r²SCAN+rVV10 predicts that Be(0001)/caesium chloride-type RuSi(110) (remark: this method failed its lab check) has an ideal work of separation (W_sep) of 3.08 J/m^2, a work of adhesion (capped at twice the metal surface energy) of 3.08 J/m^2 and a wetting angle θ of 57 °.

r²SCAN+rVV10 gives a TiSi(001) [Pnma]/RbO(011) [Immm] stack (remark: this method failed a lab check: work of separation) a separation work of 0.81 J/m^2.

r²SCAN+rVV10 predicts that a PdCoO2(0001) [R-3m]/CoSi2(111) [Fm-3m] stack has a separation work of 4.93 J/m^2, a d_min (film–substrate) of 2.21 Å and a contact potential difference Φ(PdCoO2) − Φ(CoSi2) of -0.75 eV.

r²SCAN+rVV10 gives I4/mmm CaO2(001) on P4/nmm WO3(001) a separation work of 0.35 J/m^2, a d_min (film–substrate) of 2.51 Å and an interface dipole (ID) of -1.07 eV.

r²SCAN+rVV10 predicts that Pb(111)/rock salt-type MgO(001) (remark: this method failed a lab check: a work of adhesion's change between two substrates) has an ideal work of separation (W_sep) of 0.44 J/m^2, a work of adhesion (capped at twice the metal surface energy) of 0.44 J/m^2 and a wetting angle θ of 93 °. In experiments on Pb on MgO, the work of adhesion is 0.57 J/m² ((100) face, solid metal particles, ultrahigh vacuum, adsorption calorimetry).

r²SCAN+rVV10 predicts that a Mo2B(101) [I4/mcm]/NbB2(10-11) [P6/mmm] stack has a separation work of 4.34 J/m^2, a d_min (film–substrate) of 2.17 Å and a contact potential difference Φ(Mo2B) − Φ(NbB2) of -0.33 eV.

r²SCAN+rVV10 gives Sn(100)/rutile-type MgF2(101) (remark: this method failed a lab check: a work of adhesion's change between two substrates) an ideal work of separation (W_sep) of 0.37 J/m^2, a work of adhesion (capped at twice the metal surface energy) of 0.37 J/m^2 and a wetting angle θ of 112 °.

r²SCAN+rVV10 predicts that Fm-3m PbSe(100) on P63/mmc Sc2O2S(0001) has a separation work of 0.45 J/m^2, a d_min (film–substrate) of 2.80 Å and an interface dipole (ID) of -0.07 eV.